crystal & case & functional & remark & mean ICOHP of the intact back bonds to Ga, In, Zn before the modification (surface O bonded to 1 H of the added atoms) [eV] & mean ICOHP of the intact back bonds to Ga, In, Zn after the modification (surface O bonded to 1 H of the added atoms) [eV] \\
\hline
HCl-treated amorphous InGaZnO$_4$ (bare before treatment, 7.7 HCl/nm² adsorbed) & surface area of 1.16 nm² per cell & r²SCAN+rVV10 & a rebuilt layer, which a real surface needn't reach; from a provisional projection; one patch of a glass that a learned potential made & -5.91 & -4.94 \\